PBEsol run on Mg3ZnGe4Te12 in Pm finished: average distance between Mg and its 5 nearest neighbours = 2.879 angstrom, average distance between Zn and its 5 nearest neighbours = 2.953 angstrom